At the r2SCAN+D3(BJ) level, Pt3SSe5 in P3m1 shows a lowest optical phonon frequency at Γ (imaginary shown as negative) of 26.01 1/cm. According to DFT-PBEsol, Pt (platinum) in R-3m, no. 166 has a lowest optical phonon frequency at Γ (imaginary shown as negative) of 21.59 1/cm.